First-principles data

With DFT-r2SCAN, we obtain for MoMnNi14 (P4/mmm) an average DOS within approximately ±0.4 eV of the Fermi level of 1.020 states/eV per atom, a spin polarization near the Fermi level of -51.25 % and a maximum atom-resolved spin moment of 3.772 Bohr magnetons.